Calculated properties

PbLaSbO6 in P312, No. 149, (11-20) surface, 8.2 Å thick
functional: HSE06 hybrid DFT
surface energy: 1.13 J/m^2

PtTa in Pmma, No. 51, (001) surface, 9.9 Å thick
functional: r2SCAN meta-GGA
surface energy: 2.46 J/m^2

monoclinic WP2, (010) surface, 6.3 Å thick
functional: r2SCAN meta-GGA
surface energy: 1.90 J/m^2

AgSO4 in I-4, (100) surface, 11.7 Å film
functional: MACE-MPA-0 (machine-learned potential)
surface energy: 0.03 J/m^2

RhCuLaGe2 in I-4m2, No. 119, (100) surface, 6.3 Å thick
functional: HSE06 hybrid DFT
remark: doubtful: it includes the strain energy of another functional's geometry
surface energy: 1.30 J/m^2

AuNb4 in C2/m, No. 12, (100) surface, 6.7 Å thick
functional: HSE06 hybrid DFT
remark: doubtful: it includes the strain energy of another functional's geometry
surface energy: 3.50 J/m^2

La2PTe in R3m, No. 160, (11-20) surface, 4.2 Å thick
functional: r2SCAN meta-GGA
surface energy: 0.87 J/m^2

Pb2CdSnTe4 in P4mm, (110) surface, 15.8 Å film
functional: HSE06 hybrid DFT
remark: doubtful: it includes the strain energy of another functional's geometry
surface energy: 0.14 J/m^2